Calculated properties

gas-phase reaction Hf(CH3O)3Cp + cyclo[CH2SiH2CH2SiH2] → Hf(CH2SiH2CH2SiH2OCH3)(CH3O)2Cp, second reactant: a molecular model of a carbosilane ring of two Si; surface modeled: a low-k organosilicate / ωB97M-V//ωB97X-D3(BJ) (remark: not checked against measurements; the new group bends back onto the metal, which a surface may not allow; the bond is only partly broken in the product) / Gibbs free energy of reaction at 100 °C and 1 bar: 21.2 kJ mol⁻¹